Calculated properties

Compound  Symmetry  Method  Bulk modulus [GPa]
As₂Ga₂Rb₃  Immm  DFT (LDA)  27
AlB₂O₆Sc  R3̄  DFT-r2SCAN  200
In₂OY₄  P2₁/m  DFT-r2SCAN  58
NSbSr₃  P6₃/mmc  r2SCAN+rVV10  44
In₅Te  P1̄  r2SCAN+rVV10  42
Zr4CN  Imma  DFT-r2SCAN  139
Co2Si3  P-3m1  DFT-r2SCAN  210
Ga₇Li₂  Cm  DFT-r2SCAN  54
C₄OTi₅  R3̄m  DFT-r2SCAN  248
SiS2  P42/nmc  r2SCAN+rVV10  37
GaSc₂Te  P6₃/mmc  DFT-r2SCAN  66
S₃ScTb  Pnma  r2SCAN+rVV10  84
Ga₅La₃O₁₄Sn  P3  DFT-r2SCAN  137
CaMg₅P₄  P3̄m1  DFT-r2SCAN  63
GeNb₂O₆  Cc  r2SCAN+rVV10  114
DyRh₂Si₂  P4/nmm  DFT-r2SCAN  171
HgP₂  P3̄m1  r2SCAN+D4  32
Na4IrO5  I4  DFT-r2SCAN  50
ClInS  Pmmn  r2SCAN+rVV10  31
AgAsS  Pca2₁  r2SCAN+D4  69
AgTaWO6  Ima2  r2SCAN+rVV10  118
Ge₁₀Ir₄Y₅  P4/mbm  DFT-r2SCAN  126
GeSnZr  Cmcm  DFT-r2SCAN  95
Fe₃Ni₁₃  P6̄m2  DFT-r2SCAN  211